DFT results

the study of adsorption in HSE06 (starting from r²SCAN's structures) run on orthorhombic intermetallic LaMgNi2 [Pnma], (001) slab finished: ΔE_H* (HSE06) = -0.59 eV, ΔE_S* (HSE06) = -2.407 eV, E_ads(H) − E_ads(S) (HSE06) = 1.81 eV
r2SCAN meta-GGA run on orthorhombic strontium zinc tin selenide SrZnSnSe4 [Ama2] finished: compression modulus = 34 GPa
r2SCAN meta-GGA run on ScAsS [P4/nmm], (101) surface finished: work function = 5.20 eV
r2SCAN meta-GGA run on rhombohedral intermetallic RbGa7 [R-3m], (0001) slab finished: surface energy = 0.45 J/m^2
r2SCAN meta-GGA run on tetragonal lanthanum iron silicide LaFeSi [P4/nmm] finished: atomic volume = 20.6 Å³/atom
the study of a defect (r²SCAN, against HSE06's band edges) run on tetragonal Hf3GeO8 [I-42m], Mg_i center finished: mid-gap defect formation energy in the most favourable chemical-potential limit = 3.65 eV, energy to form the interstitial from its elemental reservoir at a mid-gap Fermi level = 0.23 eV
r²SCAN+D4 run on rhombohedral BiSbTe3 [R3m] finished: rigidity modulus = 18 GPa, E = 44 GPa
r2SCAN meta-GGA run on tetragonal sodium hafnium nitride NaHf4N5 [I4/m] finished: net magnetic moment μ = 0.00 Bohr magnetons per atom
r2SCAN meta-GGA run on CaSO4 [P6222] finished: ρ = 2.55 g/cm3, energy relative to competing phases = 13 meV/atom, atomization energy per atom = 5.11 eV/atom; vs measured: density 2.58 g/cm³ (α-CaSO4 III (soluble anhydrite)); CaSO4 (Cmcm): cohesive energy 2887.8 kJ/mol (298 K, standard enthalpy of atomisation)
r2SCAN meta-GGA run on orthorhombic molybdenum ruthenium phosphide MoRuP [Pnma] finished: net magnetic moment μ = 0.00 Bohr magnetons per atom
r2SCAN meta-GGA run on orthorhombic Ca3AsN, neutral Vac_N center finished: M_tot(with vacancy) − M_tot(pristine) = 0.00 μ_B
r2SCAN meta-GGA run on Ti2Ni3Be [P63/mmc], (11-20) surface finished: work function = 4.36 eV